MgO (space group Fm-3m), Ag on Mg's site, in its lowest form at each charge
functional: r²SCAN
remark: not checked against measurements
relaxation volume of the defect with charge 0: 8.0 Å^3

diamond cubic Si (space group Fd-3m), Sb on Si's site next to interstitial N, charge +1, spin 1/2, about Cs symmetry, nucleus: Si with 4 Si at 2.33 to 2.36 Å, 3.72 Å from the atom with the most spin, mean of 2 alike
functional: DD-PBE0 on HSE06 geometries
remark: sensitive to the k-mesh
spin density integrated over the atom's Voronoi cell: 0.031 electrons

bond-cleaving attack of HF, accompanied by H3PO4, on the Si–N bond of the Si3N4 cluster model Si(NH2)3-N(SiH3)2 in water, associative mechanism, 3 additional explicit waters, preformed etchant complex at 1 mol/L
functional: r2SCAN-D4/SMD//B3LYP-D4
remark: this method missed its lab check; in ωB97M-V/SMD it lies below a neighboring minimum, so is no barrier from that side
Gibbs free energy of the second transition state (H transfer) relative to the separated reactants at 25 °C: -65.6 kJ mol⁻¹

gaseous RuOF⁻, quintet, anion of: fluorooxoruthenium
functional: r2SCAN-D4//ωB97X-D3(BJ)
remark: the singlet is spin-contaminated, so the true gap may differ much; a ground state's spin is unsure
singlet–quintet electronic energy gap, E(singlet) − E(quintet): 0.08 eV

the gas-phase reaction BHI2 → BI + HI
functional: r2SCAN-D4//PBE0-D3(BJ)
remark: not checked against measurements
ΔrH(298 K): 353.4 kJ mol⁻¹

SiO2(101) (α-cristobalite, OSiMe3: 2.4 nm⁻², OH: 2.4 nm⁻²), Al atom (bonded to 3 Cl, and to O of the surface) of intact adsorbed AlCl3, surface coverage 0.61 nm⁻²
functional: HSE06 ΔSCF on r2SCAN+rVV10 geometries
remark: not checked against measurements; one of several forms of this termination
Al 2p3/2 core-level shift with respect to Al bound to 3 Cl atoms in gaseous AlCl3: -2.36 eV

amorphous In-Ga-Zn oxide (In:Ga:Zn = 3:1:2), O atom (bonded to 2 In and 1 Ga at 1.82 to 2.08 Å), defect-free, quenched sample 2
functional: LAK on r2SCAN geometries
remark: such values missed their lab check; a learned potential made the glass
C_Q(¹⁷O): 5.27 MHz

Ba3Ge5 (space group Cmcm, #63), DFT-r2SCAN optimised structure, b0 < a0 < c0
functional: r2SCAN with spin–orbit coupling
areal ballistic conductance for transport normal to the (111) plane: 0.207 ×10¹⁵ S/m²

gas-phase reaction SeH → Se + H
functional: a collision-limit estimate on r2SCAN-D4//PBE0-D3(BJ)
remark: not checked against measurements
upper limit of log10 k∞ (k∞ in s⁻¹) at 200 °C: -19.9
upper limit of log10 k∞ (k∞ in s⁻¹) at 300 °C: -13.8
upper limit of log10 k∞ (k∞ in s⁻¹) at 400 °C: -9.4

aqueous conversion of [Cu(C3H6NO2)(H2O)] (T-shaped, singlet, ligand bound by 1 amine N and 1 carboxyl O) to [Cu(C3H6NO2)(H2O)3] (tetrahedral, singlet, ligand bound by 1 amine N), balanced by liquid water; ligand, in any protonation state: β-alaninate
functional: ωB97M-V/SMD//B3LYP-D4 with no outer waters
remark: not checked against measurements
Gibbs energy change under standard-state conditions at 25 °C: 19.5 kJ mol⁻¹

gaseous 4-methylamino-3-penten-2-one (Hacnac), C atom (bonded to N and 2 C), isolated molecule
functional: r2SCAN ΔSCF on r2SCAN+rVV10 geometries
C 1s BE (vs. E_vac, one-point calibration to experiment): 291.77 eV
C 1s core-level shift with respect to C bound to 4 H atoms in gaseous CH4: 0.93 eV
C 1s binding-energy shift excluding final-state relaxation, relative to C coordinated to 4 H in gaseous CH4: 2.27 eV
final-state effect on the C 1s core-electron binding energy shift from C bonded to 4 H in gaseous CH4: -1.34 eV

(0001) surface of cobalt with one adatom, reaction Co(Me2amd)* + H(Me2amd)(g) → Co(Me2amd)2* + 0.5 H2(g) (Me2amd = N,N'-dimethylacetamidinate) at the added Co atom (originally bonded to 3 Co), cell area 1.31 nm²
functional: rev-vdW-DF2//r2SCAN+rVV10
remark: not checked against measurements; a state may be metastable
energy change on ligand uptake: -1.76 eV

the gas-phase dissociation nPrSH → CH3CH2CH2S + H, parent molecule: 1-propanethiol
functional: CCSD(T)//ωB97X-D3(BJ)
remark: not checked against measurements
BDE(0 K): 3.67 eV

gallium replacing one host atom in the outermost plane of the palladium (111) surface
functional: rev-vdW-DF2
perpendicular height of gallium measured from the outermost atoms of the clean surface: -0.12 Å
off-center displacement of Ga: 0.12 Å
minimum Ga–Pd interatomic distance: 2.65 Å
Ga Bader charge: 0.60 e
largest host-lattice atomic displacement u_max: 0.04 Å

gas-phase reaction MoO2Br2 + SiCl(OSiH3)3 → MoO(OSi(OSiH3)3)Br2Cl, second reactant: a molecular model of a chloride; surface modeled: silica
functional: transition-state theory with Eckart tunneling on ωB97M-V//ωB97X-D3(BJ)
remark: not checked against measurements; another of the model's groups binds in the highest saddle, which may lie too low
decadic logarithm of the fraction of reactive collisions in the infinite-pressure limit at 100 °C: -20.0
decadic logarithm of the fraction of reactive collisions in the infinite-pressure limit at 200 °C: -17.5
decadic logarithm of the fraction of reactive collisions in the infinite-pressure limit at 300 °C: -15.9
decadic logarithm of the fraction of reactive collisions in the infinite-pressure limit at 400 °C: -14.8

SiCl2(ads) on clean Ir(111), coverage 0.98 per nm², reacted: split into SiCl (on Ir) and Cl (on Ir), 1 Si-Cl bond opened
functional: vdW-DF2
remark: the same calculation in r2SCAN+rVV10 missed its lab check; other products may be lower
energy of reactive adsorption from the gas phase, negative for exothermic adsorption: -2.46 eV

InGaZnO4 in the amorphous phase, Zn atom (bonded to 4 O; 3.81 Å from the defect) at an O vacancy holding one H (charge -1; as H on metal; the missing O was bonded to 1 Ga and 2 Zn; nearest metals Ga at 1.8 Å, Zn at 2.1 Å, In at 2.5 Å, Zn at 3.0 Å and Zn at 3.4 Å)
functional: r²SCAN
remark: not checked against measurements; a learned potential made the glass; metals trap two of the electrons, and in HSE06 such forms are almost never as stable as charge +1; includes a lasting rearrangement of the glass; without the cell's charged background, about 0.2 eV higher per unit of positive charge; with the core hole its sign may differ
initial-state Zn 1s core-level binding energy shift relative to the Zn average in the defect-free film: -0.16 eV
Zn 1s binding energy shift in the initial-state approximation, relative to the same atom without the defect: -0.69 eV

Cu (space group Fm-3m, #225), substitutional P-S pair (both on Cu sites), 108-atom host supercell
functional: r²SCAN
remark: this method missed its lab check on indium's pairs in Cu and Ag; the two sharing one site, which wasn't tried, may be lower
binding energy of the lowest-energy configuration found (positive = attractive): 0.140 eV

amorphous mixed oxide of indium, gallium and zinc in the atomic proportions 3:1:1, O atom (bonded to 2 In and 1 Zn; 3.64 Å from the defect) at interstitial H (charge -1; as H on metal; nearest metals In at 1.8 Å, Zn at 1.9 Å, Ga at 2.7 Å, In at 2.9 Å and In at 3.3 Å)
functional: r²SCAN
remark: not checked against measurements; a learned potential made the glass; usually not the lowest form at this charge; without the cell's charged background, about 0.2 eV higher per unit of positive charge; with the core hole its sign may differ
initial-state O 1s core-level binding energy shift relative to the O average in the defect-free film: -0.31 eV
O 1s binding energy shift in the initial-state approximation, relative to the same atom without the defect: 0.06 eV

the Au vacancy on Al/Au-terminated fluorite AuAl2(110), ideal cut
functional: r²SCAN
remark: not checked against measurements; its lowest form is Al vacancy plus Al on Au's site; may depend on the cell's size; this ideal face wouldn't be stable in equilibrium
ΔEf^eff vs. stoichiometric bulk at 300 °C: 1.23 eV

PhSH adsorbed on bare α-MoO3(010), coverage 0.77 × 10¹⁴ cm⁻², molecular state
functional: r2SCAN+rVV10
remark: not checked against measurements; the gap nearly closes, so it's sensitive to the cell and method
binding energy to the surface (negative if bound): -0.51 eV

Cu2O(100) with a bridging OH density of 5.6 nm⁻², as a model of the native oxide on Cu, reaction HfI4 → HfI3* + I* (with one of the surface's OH pulled off it and onto the Hf in the product's settled form), supercell area of 1.43 nm²
functional: rev-vdW-DF2//r2SCAN+rVV10
remark: not checked against measurements
reaction energy from the separated reactants to the adsorbed products, with the surface annealed: -2.35 eV

Ti(NH3)Br4* → Ti(NH2)Br4* + H* on N/Ti-terminated TiN(100)
functional: RPBE//rev-vdW-DF2
remark: a much lower path may exist
energy barrier for the surface reaction from the adsorbed initial state: 1.72 eV

gaseous Al2(NEt2)2H4, from the crystal with space group P21/c, 2 formula units per primitive cell
functional: rev-vdW-DF2
net dipole moment: 0.00 D
lowest harmonic vibrational frequency: 7 cm⁻¹
mean distance between bonded aluminum and nitrogen atoms: 1.975 Å